{"compound": "gold adatom on a single layer of BiOCl in vacuum, with no substrate", "method": "r2SCAN+rVV10", "remark": "depends on the cell's size; the same atoms are lower as another defect; not checked against measurements", "neutral-state formation energy with face-centred cubic gold as the reference phase [eV]": 2.99}
{"compound": "Fe on Mo's site beside a vacancy of Se in free-standing monolayer 2H-MoSe2", "method": "r2SCAN+rVV10", "remark": "a lower bound, as the guest's own compounds aren't counted; not checked against measurements", "formation energy of the neutral defect under Mo-rich conditions, with μ_Fe referenced to bcc Fe [eV]": 3.66, "formation energy of the neutral defect under Se-rich conditions, with μ_Fe referenced to bcc Fe [eV]": 2.64}
{"compound": "Hf substitution at Mo paired with a neighbouring H adatom, free-standing 2D 2H-MoTe₂", "method": "r2SCAN+rVV10", "remark": "the same atoms are lower as another defect; not checked against measurements", "formation energy when neutral (from hcp Hf, H2 gas and bcc Mo) [eV]": -0.30}
{"compound": "adjacent substitutional niobium (on the tungsten site) and fluorine (on the selenium site) in free-standing monolayer 2H-WSe₂", "method": "rev-vdW-DF2", "remark": "not checked against measurements", "formation energy when neutral (from bcc Nb, F2 gas, bcc W and solid Se) [eV]": -2.76}
{"compound": "adatom of Zr on free-standing monolayer ZrNCl (β)", "method": "HSE", "remark": "depends on the cell's size; the same atoms are lower as another defect; not checked against measurements", "E_f^0 referenced to hcp zirconium [eV]": 3.06}
{"compound": "substitutional Se on the S site in a freestanding puckered GeS monolayer", "method": "rev-vdW-DF2", "remark": "a lower bound, as the guest's own compounds aren't counted; not checked against measurements", "zero-charge defect formation energy, germanium-rich growth conditions, solid Se as reference phase [eV]": -0.26, "zero-charge defect formation energy, sulfur-rich growth conditions, solid Se as reference phase [eV]": 0.21}
{"compound": "adjacent substitutional niobium (on the tungsten site) and chlorine (on the sulfur site) in free-standing monolayer 2H-WS₂", "method": "HSE", "remark": "not checked against measurements", "formation energy when neutral (from bcc Nb, Cl2 gas, bcc W and α-S) [eV]": -0.91}